{"compound": "Ni3(PO4)(P2O7)", "space_group": "P21/c", "method": "r2SCAN+U", "density [g/cm^3]": 3.78, "ΔE vs. competing phases [meV atom⁻¹]": 69}
{"compound": "Ti2MoTl", "space_group": "P4/mmm", "method": "LDA", "E_f [eV atom⁻¹]": -0.17}
{"compound": "KInF4", "space_group": "Cmcm", "method": "r²SCAN", "E_f [eV atom⁻¹]": -2.93}
{"compound": "B2 C2 Ca1", "space_group": "I4/mcm, no. 140", "method": "HSE", "calculated VBM–CBM gap [eV]": 0.98}
{"compound": "Ca1 O6 Sr1 Ti2", "space_group": "Cmcm, no. 63", "method": "HSE", "calculated minimum vertical gap between the valence and conduction bands [eV]": 3.60}
{"compound": "Fe8 Pt1", "space_group": "I4/mmm, no. 139", "method": "r²SCAN", "largest atomic magnetic moment [μB]": 3.12, "saturation magnetization [T]": 2.38, "absolute DOS spin polarization at E_F [%]": 53, "energy gain of the FM state over the most stable alternative spin configuration [meV per magnetic atom]": 11}
{"compound": "Ge2 Ir1", "space_group": "Fm-3m, no. 225", "method": "r²SCAN", "E_f [eV atom⁻¹]": -0.22}
{"compound": "Mo1 O6 Zr2", "space_group": "P-1, no. 2", "method": "r2SCAN+U", "modulus of rigidity [GPa]": 107, "Young's modulus of elasticity [GPa]": 279}